DFT results

Calculations on cubic double perovskite Sr$_2$AlSbO$_6$ with r2SCAN yield an avg. Bader vol. (Sr) of 15.2 Å3, an avg. Bader vol. (Al) of 3.2 Å3, an avg. Bader vol. (Sb) of 8.3 Å3 and an avg. Bader vol. (O) of 12.6 Å3.
With r2SCAN+rVV10, we obtain for C$_{16}$H$_{12}$N$_2$NiO$_8$S$_4$ in #2 a ΔE$_{hull}$ of 208 meV per atom, a cohesive energy of the solid of 5.07 eV/atom and a mass density of 1.93 g/cc.
With r2SCAN+rVV10, we obtain for Ag$_3$ZrBr$_8$ in #166 an intraband plasma frequency of 1.01 eV, a r.m.s. Fermi speed of 1.53 ×10⁵ m/s, a ρλ of 79.5 ×10⁻¹⁶ Ω m², a lowest free-carrier plasma energy of 0.71 eV, a highest plasma frequency ω$_p$ in any direction of 1.13 eV and a product of resistivity and electron mean free path along the most favourable axis of 64.1 ×10⁻¹⁶ Ω m².
With r2SCAN+rVV10 shifted to the HSE06 gap, we obtain for BaLaAgSe$_3$ in #63 an index of refraction for a-polarized light (589 nm) of 2.78, a refractive index n$_b$ at 589 nm of 2.71 and a refractive index along the c axis at 589 nm of 2.73.
Calculations on La$_2$Zn$_7$Ge in #115 with r2SCAN yield a bulk modulus B of 78 GPa.
With r2SCAN, we obtain for IrIn6Ge2 in P-62m a DOS at E$_F$ of 0.29 per eV per atom.
With r2SCAN, we obtain for Sc$_3$Ir$_2$Cu in #65 an elastic modulus c$_{11}$ of 240 GPa, an elastic modulus c$_{12}$ of 90.0 GPa, an elastic modulus c$_{13}$ of 103 GPa, an elastic modulus c$_{22}$ of 243 GPa, an elastic modulus c$_{23}$ of 103 GPa and an elastic modulus c$_{33}$ of 241 GPa.
With r2SCAN, we obtain for LaY$_2$Al$_2$ in #127 a volume of 27.2 Å³/atom.
With r2SCAN, we obtain for Hf$_2$V$_3$Si$_4$ in #14 a shear modulus of 125 GPa, an E-modulus of 305 GPa, a Poisson's ratio (μ) of 0.22, a mass density of 7.88 g/cc, a bulk modulus −V(∂P/∂V) of 183 GPa and a universal elastic anisotropy index of 0.10.
With HSE06, we obtain for CuPdCl$_4$ in #2 a maximum absolute site-projected moment within Cu spheres of 0.66 μ_B.
Calculations on Ta$_4$MnCo in #97 with r2SCAN + spin-orbit coupling yield a MAE/V of -17.1 MJ/m³, a magnetocrystalline anisotropy energy of -5.1 meV per magnetic atom and a spin magnetization of 0.23 T.
Calculations on AgAuSe$_4$ in #11 with r2SCAN+rVV10 yield a DOS at E$_F$ of 0.010 per eV per atom.
Calculations on the Mössbauer signal from 119Sn nuclei in La$_6$Sn$_2$BiTe$_3$ in #12 with r2SCAN+rVV10 yield an isomer shift (IS) at the Sn site relative to CaSnO$_3$ or SnO$_2$ of 1.97 mm/s, a quadrupolar splitting for Sn of -0.13 mm/s, a principal EFG component V$_{zz}$ at the Sn site of 1.62 ×10²¹ V/m² and an asymmetry parameter η of the Sn EFG tensor of 0.10.
With r2SCAN, we obtain for Cu2Ge2Tm in I4/mmm, no. 139 an imaginary part of the interband dielectric function at 3 eV of 13 and an imaginary part of the interband dielectric function at 5 eV of 10.
With r2SCAN, we obtain for Mg$_2$Zn$_5$Ga$_3$ in #72 an intraband plasma frequency of 6.61 eV, a r.m.s. Fermi speed of 10.9 ×10⁵ m/s, a ρλ of 12.9 ×10⁻¹⁶ Ω m², a lowest free-carrier plasma energy of 4.57 eV, a highest plasma frequency ω$_p$ in any direction of 7.67 eV and a product of resistivity and electron mean free path along the most favourable axis of 9.87 ×10⁻¹⁶ Ω m².
With r2SCAN, we obtain for Nb$_2$PdPt$_6$ in #12 an average QTAIM charge of Nb of 1.64 e, an average QTAIM charge of Pd of -0.23 e and an average QTAIM charge of Pt of -0.51 e.
Calculations on ZrRuRhPt in #47 with r2SCAN yield a formation energy from the elements of -0.71 eV/atom.
With r2SCAN, we obtain for RhAg$_2$Au$_8$ in #12 a ρλ product along the least favorable axis of 17.2 ×10⁻¹⁶ Ω m².
As measured, ZrMo2O8 (phase not stated) has a density of 3.9 g/cm³. Calculations on alpha-ZrMo$_2$O$_8$ with r2SCAN+rVV10 yield a ΔE$_{hull}$ of 29 meV per atom, a cohesive energy of the solid of 6.24 eV/atom and a mass density of 4.05 g/cc.
With r2SCAN, we obtain for NiRhZn$_2$ in #123 an absorption cross section per particle volume (C$_{abs}$/V) for a small sphere immersed in water, 400 to 700 nm of 20 μm²/μm³ and an absorption cross section per particle volume (C$_{abs}$/V) for a small sphere immersed in water, 700 to 1350 nm of 5.7 μm²/μm³.
With r2SCAN, we obtain for Sc6NbO12 in R-3 a Nb–O nearest-neighbor distance of 1.98 Å and a Sc–O nearest-neighbor distance of 2.05 Å.
With r2SCAN, we obtain for Ca$_2$MgIr$_3$Ge$_4$ in #115 a DOS at E$_F$ of 0.53 per eV per atom.
Calculations on Y2RhB10 in Pbam with r2SCAN yield an intraband plasma frequency of 3.31 eV, a r.m.s. Fermi speed of 5.26 ×10⁵ m/s, a ρλ of 25.0 ×10⁻¹⁶ Ω m², a lowest free-carrier plasma energy of 2.71 eV, a highest plasma frequency ω$_p$ in any direction of 4.08 eV and a product of resistivity and electron mean free path along the most favourable axis of 17.6 ×10⁻¹⁶ Ω m².
With r2SCAN, we obtain for Pb3Cd3(BO3)4 in P63/m a density-of-states mass of conduction electrons of 1.3 m₀, a N$_C$ (300 K) of 3.6e+19 per cm³, a CB1–CB2 separation of 0.56 eV, a valence-band hole effective mass of 2.5 m₀, a m*$_{DOS}$,h of 9.0 m₀ and an effective density of states at the valence band edge at 300 K of 6.8e+20 per cm³.
Calculations on K3Sb7O9S3 in P63 with r2SCAN yield a 2p-projected electron count per O site in the occupied bands of 5.0, an O 2p-band center vs. VBM (occupied states) of -4.06 eV, a 3p-projected electron count per S site in the occupied bands of 4.8 and a S 3p-band center vs. VBM (occupied states) of -1.70 eV.
Calculations on LaCu$_3$S$_3$ in #162 with r2SCAN yield a ΔE$_{hull}$ of 38 meV per atom, a cohesive energy of the solid of 4.53 eV/atom and a mass density of 5.37 g/cc.
Calculations on Gd$_3$ONTe$_2$ in #62 with r2SCAN yield a principal EFG component V$_{zz}$ at the O site of -0.57 ×10²¹ V/m², an asymmetry parameter η of the O EFG tensor of 0.74, an unsigned quadrupole coupling constant (QCC) of O of 0.356 MHz, a highest ν$_{NQR}$(O) of 0.098 MHz, a principal EFG component V$_{zz}$ at the N site of -1.45 ×10²¹ V/m² and an asymmetry parameter η of the N EFG tensor of 0.20.
With r2SCAN+rVV10, we obtain for ReI3 in P21/m an electron effective mass of 8.00 m₀.
With r2SCAN+rVV10, we obtain for BaMgSbF in #129 a bandgap pressure coefficient α$_P$ of -4.6 meV/GPa, a calculated volumetric deformation potential of the energy gap of 0.20 eV, a calculated direct band gap deformation potential ∂E$_g$,dir/∂ln V of 0.20 eV and a bulk modulus −V(∂P/∂V) of 43.1 GPa.
With r2SCAN+rVV10, we obtain for In7GaBi4 in C2/m a spectral width of the indefinite-permittivity range of 0.00 eV and a mean interband ε″ (800–2500 nm) of 62.
Calculations on Na$_3$LaPu$_2$Te$_6$ in #12 with r2SCAN+rVV10 yield a plutonium site moment of 4.96 μ_B.
With r2SCAN+rVV10, we obtain for C$_{32}$H$_{20}$Cu$_2$Mo$_4$N$_4$O$_{17}$ in #2 a magnetic moment per atom of 0.03 μ_B/atom.